Calculations on the (100) surface of Fe8Pt [I4/mmm] (17.1 Å film) with HISS yield a calculated band gap of 0.00 eV.

With HSE06 hybrid DFT, we obtain for ZnCaBa (101) [P4/nmm] (11.1 Å film) a calculated band gap of 0.00 eV.

Calculations on V3Ti4C2N5 [P-1] with MS1 yield a near-Fermi-level density of states (DOS, window half-width ≈ 0.4 eV) of 0.453 states/eV per atom.

With PET-OMat-S (machine-learned potential), we obtain for Ni2Pt (010) [C2/m] (5.5 Å film) a surface energy σ of 2.19 J m-2.